First-principles data

YMnAlSi$_2$ [P$\bar{3}$m1, no. 164] | r²SCAN | maximum magnetic moment on an individual atom 3.68 μ_B | magnetization 0.00 T | magnitude of the spin polarisation P at the Fermi energy 0.00 % | E(lowest non-FM order) − E(FM) -69.7 meV per magnetic atom
FeCoPd$_2$Pt$_2$ [Amm2, no. 38] | r²SCAN | mass per unit volume 14.11 g/cc | E$_{compound}$ − E$_{competing}$ phases -8 meV per atom | cohesion energy 5.04 eV per atom | density of states at the Fermi level 0.40 per eV per atom
Ni$_4$Pd$_4$Cu [I4mm, no. 107] | r²SCAN (remark: the magnetic order is undecided) | magnetic moment 0.5 μ_B/atom
Cu$_3$AlP$_2$ [Pmm2, no. 25] | r2SCAN+rVV10 | mass per unit volume 5.04 g/cc | E$_{compound}$ − E$_{competing}$ phases 20 meV per atom | cohesion energy 4.15 eV per atom | density of states at the Fermi level 0.25 per eV per atom
TiNb$_2$O$_7$ [P2$_1$/c, no. 14], spin-paired calculation | r2SCAN+rVV10 | formation enthalpy -3.1 eV per atom
SrFe$_4$V$_2$O$_{12}$ [R$\bar{3}$, no. 148] | r2SCAN+U | calculated E$_g$^dir 2.60 eV
Ga$_2$Se [P$\bar{3}$, no. 147] | r2SCAN+rVV10 | volume per atom 23 Å³ per atom
Nb$_4$SiC$_2$(023) surface [Cmcm, no. 63] | r²SCAN | work function Φ 3.8 eV
Cu2Mn3Te4 [I-42m] | r2SCAN+rVV10 (remark: with spin-orbit coupling) | E$_{compound}$ − E$_{competing}$ phases 51 meV per atom
MnNi3Si8 [Pm-3m] | r²SCAN | calculated electronic band gap 0.0 eV
LaTa$_2$NbN$_6$ [C2/m, no. 12], spin-paired calculation | r²SCAN | formation enthalpy -1.3 eV per atom
BiGaO$_3$ [R3c, no. 161] | r²SCAN | high-frequency dielectric constant ε$_∞$ (r2SCAN) 5.51
NiBSb$_2$ [P$\bar{1}$, no. 2] | r2SCAN+rVV10 | mass per unit volume 7.00 g/cc | E$_{compound}$ − E$_{competing}$ phases 87 meV per atom | cohesion energy 4.27 eV per atom | density of states at the Fermi level 0.23 per eV per atom
Mn$_3$WO$_6$ [R$\bar{3}$, no. 148] | r2SCAN+U | energy gain ΔE of the spin-spiral (SS) state vs. the lowest collinear state 0.8 meV per magnetic atom | spin-spiral rotation angle per unit length 161 ° per nm | spin-spiral wavelength λ 22 Å | canting angle from collinear alignment of the spin spiral's closest spins that rotate relative to each other 85 deg
AcMgAgBiAs(01$\bar{1}$1) surface [P3m1, no. 156] | r2SCAN+rVV10 (remark: may be polar) | E$_{surf}$ 0.6 J m-2
ZnBeSe2 [I-42d] | r²SCAN | mass per unit volume 4.88 g/cc | E$_{compound}$ − E$_{competing}$ phases 10 meV per atom | cohesion energy 3.47 eV per atom
CaTe [P6$_3$/mmc, no. 194] | HSE06 | calculated E$_g$^dir 3.39 eV
Co3TiS5 [I-4] | r2SCAN+rVV10 | mass per unit volume 4.37 g/cc | E$_{compound}$ − E$_{competing}$ phases 84 meV per atom | cohesion energy 4.70 eV per atom | density of states at the Fermi level 0.16 per eV per atom
Cu$_4$MoO$_5$ [C2/m, no. 12] | r²SCAN | mass per unit volume 5.46 g/cc | E$_{compound}$ − E$_{competing}$ phases 37 meV per atom | cohesion energy 4.65 eV per atom
MnFeB$_2$(113) surface [Amm2, no. 38] | r²SCAN | E$_{surf}$ 2.7 J m-2
MgCoTe$_3$ [P$\bar{3}$, no. 147] | r2SCAN+rVV10 | magnetic moment 0.0 μ_B/atom
Pd$_7$Te(110) surface [Fm$\bar{3}$m, no. 225] | r²SCAN | E$_{surf}$ 1.4 J m-2
LaAlO3 [P-1] | r²SCAN | mass per unit volume 4.95 g/cc | cohesion energy 6.69 eV per atom [measured: LaAlO3 (rhombohedral perovskite, R-3c): density = 6.51 g/cm³]
LaSi3As5 [Cmcm] | r2SCAN+rVV10 | formation enthalpy -0.4 eV per atom
W$_3$O$_8$ [P$\bar{1}$, no. 2] | r2SCAN+U | volume per atom 16 Å³ per atom
ScGaSb$_2$ [P3m1, no. 156] | r2SCAN+rVV10 | mass per unit volume 5.54 g/cc | cohesion energy 3.81 eV per atom | density of states at the Fermi level 0.184 per eV per atom
In2S3 [R-3] | r²SCAN | calculated electronic band gap 1.0 eV [measured: In2S3 (β, I41/amd): band gap = 2.0 eV (direct)]
Y$_4$Co$_{19}$Ir [Amm2, no. 38] | r2SCAN with spin-orbit coupling in second variation | orbital contribution μ$_L$ to the moment of the most magnetic atom in r²SCAN 0.082 μ_B
Ni$_4$P$_3$ [P4/mmm, no. 123], spin-paired calculation | r2SCAN+rVV10 | mass per unit volume 5.68 g/cc | cohesion energy 4.78 eV per atom | density of states at the Fermi level 0.628 per eV per atom
Mo$_3$Mn$_2$C [I4/mmm, no. 139] | r²SCAN | maximum magnetic moment on an individual atom 3.44 μ_B | magnetization 0.00 T | magnitude of the spin polarisation P at the Fermi energy 0.00 % | E(lowest non-FM order) − E(FM) -82 meV per magnetic atom
GaHfSbO$_6$ [Pca2$_1$, no. 29] | r2SCAN+rVV10 | volume per atom 11 Å³ per atom
Al2WO6 [P-31m] | r2SCANh | formation enthalpy -2.8 eV per atom